Calculated properties

Formula & Symmetry & Theory & Plasma energy ħω_p [eV] & rms electron group velocity at EF [×10⁵ m/s] & Resistivity–mean free path product (ρλ) [×10⁻¹⁶ Ω m²] & Smallest principal plasma frequency [eV] & Maximum plasma frequency [eV] & Electrical resistivity times electron mean free path (ρ·λ) for transport along the best axis [×10⁻¹⁶ Ω m²] \\
\hline
hexagonal Hf₃RhPd₂Al₃ & P6̄2m & DFT-r2SCAN & 3.19 & 3.36 & 17.8 & 2.34 & 4.42 & 9.96 \\
Ca4Ag3Sn & R-3m & DFT-r2SCAN & 4.14 & 6.26 & 19.9 & 4.10 & 4.20 & 19.6 \\